Ba3Ca [Pmm2] was studied in DFT-LDA, where its calculated bandgap energy equals 0.00 eV.

orthorhombic LuTaN2O [Ima2, No. 46] (on the lattice of LaTaN2O) was studied in HSE, where its calculated bandgap energy equals 2.40 eV.

rhombohedral Sn5S2Se3 [R-3m, No. 166] (on the lattice of Pb5S2Se3) was studied in HSE, where its calculated bandgap energy equals 0.00 eV.

Within DFT-LDA, TiSi2C3 [P63mc] is found to have a calculated bandgap energy of 1.18 eV.

orthorhombic Sc2Si [Cmcm, No. 63] (on the lattice of Y2Si) was studied in HSE, where its calculated bandgap energy equals 0.00 eV.

MnTe [Cmc21] (+0.8% uniaxial strain along [100]) was studied in HSE, where its calculated bandgap energy equals 2.96 eV. Measurements on unstrained MnTe (NiAs type, P63/mmc) find a band gap of 1.3 eV.

Within HSE, TaMoB2 [C2] is found to have a calculated bandgap energy of 0.00 eV.

Within HSE, tetragonal In2GaAsP2 [I-4m2, No. 119] is found to have a calculated bandgap energy of 1.19 eV.